{"formula": "OsOF4", "sg": "P212121", "xc": "r2SCAN+rVV10", "osmium 5d occupation number per atom": 4.9, "Os 5d-band center vs. VBM (occupied states) [eV]": -5.42, "oxygen 2p occupation number per atom": 4.3, "O 2p-band center vs. VBM (occupied states) [eV]": -5.02, "fluorine 2p occupation number per atom": 5.5, "F 2p-band center vs. VBM (occupied states) [eV]": -4.69}
{"formula": "SrPd₈Zn₄", "sg": "I4/mmm, #139", "xc": "r2SCAN", "Sr-4d N(EF) per eV per Sr atom": 0.30, "Pd-4d N(EF) per eV per Pd atom": 0.24, "Zn-3d N(EF) per eV per Zn atom": 0.007}